Calculated properties

When an O atom (neighbours Ga at 1.82 Å (which has 4 O), Ga at 1.85 Å (4 O), In at 2.15 Å (5 O); 3.75 Å from the defect) at an O vacancy (charge +2; the missing O was bonded to 1 In, 1 Ga and 2 Zn; nearest metals Zn at 1.9 Å, Ga at 2.2 Å, In at 2.6 Å, Zn at 2.7 Å and Zn at 3.0 Å) in low-density amorphous structure of InGaZnO4 at 4.75 grams per cubic centimetre (1 eV broadening, energy scale calibrated to ZnO's measured peak) is calculated with r²SCAN with a full core hole (remark: not checked against measurements; a learned potential made the glass; includes a lasting rearrangement of the glass), the peak cross-section of the O K-edge absorption (1st of 5 peaks) is 0.90 Mb, the peak cross-section of the O K-edge absorption (2nd of 5 peaks) is 0.88 Mb, the peak cross-section of the O K-edge absorption (3rd of 5 peaks) is 0.43 Mb, the peak cross-section of the O K-edge absorption (4th of 5 peaks) is 0.47 Mb and the peak cross-section of the O K-edge absorption (5th of 5 peaks) is 0.47 Mb. We ran r²SCAN with a full core hole on an O atom (neighbours Ga at 1.84 Å (which has 4 O), Zn at 1.91 Å (4 O), Ga at 1.94 Å (5 O)) in Ga-Zn-O in the amorphous phase (Ga:Zn at. ratio 1:2) (defect-free, quenched sample 4, 1 eV broadening, energy scale calibrated to ZnO's measured peak) (remark: not checked against measurements; a learned potential made the glass) and found that its peak cross-section of the O K-edge absorption (the only peak) is 1.06 Mb. We ran r²SCAN with half a core hole on an O atom (of a hydroxyl; neighbours Ga at 1.86 Å (which has 4 O), In at 2.11 Å (6 O); H at 1.023 Å; 1.02 Å from the defect) at interstitial H (charge +1; as a hydroxyl; nearest metals Ga at 2.3 Å, In at 2.6 Å, In at 2.7 Å, In at 2.9 Å and In at 2.9 Å) in amorphous In-Ga-Zn oxide (In:Ga:Zn = 2:3:1) (1 eV broadening, energy scale calibrated to ZnO's measured peak) (remark: not checked against measurements; a learned potential made the glass) and found that its peak cross-section of the O K-edge absorption (1st of 3 peaks) is 0.59 Mb, its peak cross-section of the O K-edge absorption (2nd of 3 peaks) is 0.75 Mb and its peak cross-section of the O K-edge absorption (3rd of 3 peaks) is 1.63 Mb.